First-principles data

amorphous InGaZnO₄ cooled from the melt at 270 K/ps, O atom (bonded to 2 In, 1 Ga and 1 Zn; 3.95 Å from the defect) at an O vacancy holding two H (charge 0; as two H on metals; the missing O was bonded to 3 Zn; nearest metals Zn at 1.6 Å, Zn at 2.1 Å, Zn at 2.3 Å, Zn at 3.1 Å and In at 3.7 Å) by DFT (r2SCAN) (remark: not checked against measurements; a learned potential made the glass; with the core hole its sign may differ) -> initial-state O 1s binding-energy shift (relative to its element's mean in the defect-free film) 0.40 eV, initial-state O 1s binding-energy shift (relative to the same atom without the defect) 0.05 eV